Computed values

| compound | case | theory | remark | result |
|---|---|---|---|---|
| ZnO (zinc(II) oxide) | chromium dopant on a zinc site, spin state with total moment 2 μB for defect charge +2 and 3 μB for defect charge +1 | HISS | such values missed their lab check | energy released on relaxing charge state +2 from the equilibrium geometry of charge state +1 to its own 1.38 eV; Huang–Rhys factor S for relaxation in charge state +2 from the geometry of charge state +1 27; effective phonon energy ħΩ in charge state +2, along the +2/+1 configuration coordinate 48 meV; energy released on relaxing charge state +1 from the equilibrium geometry of charge state +2 to its own 1.49 eV; Huang–Rhys factor S for relaxation in charge state +1 from the geometry of charge state +2 31; effective phonon energy ħΩ in charge state +1, along the +2/+1 configuration coordinate 46 meV |
| excess Pd atom in non-crystalline Ru$_{50}$Zr$_{50}$ | seeded in the largest open-volume sites and relaxed, site-averaged | r²SCAN | not checked against measurements; a learned potential made the glass | solution energy with bulk palladium as the reference state -0.62 eV; solution energy at the saddle point of the lowest-barrier hop, relative to bulk Pd 0.48 eV |
| Si vacancy with added H near the interface of pseudomorphic Si0.5Ge0.5 on Si(001) | 3.4 angstroms inside the silicon from interface 1 | HSE | one site in one model; shallow levels aren't counted | most stable defect charge state with the Fermi energy at the valence-band maximum of Si$_{0.5}$Ge$_{0.5}$ 0.00 e; q (E$_F$ at Si$_{0.5}$Ge$_{0.5}$ CBM) -1 e |
| pristine W(110) | C atom (bonded to 2 H and 2 C; one of 2 alike) of intact adsorbed trimethyl(pyrrolidino)silane, at a coverage of 0.88/nm² | PBEsol ΔSCF on r2SCAN+rVV10 geometries | its lab check passed, but had no case like this | C 1s binding energy (referenced to the Fermi level, calibrated to one measured line) 285.47 eV |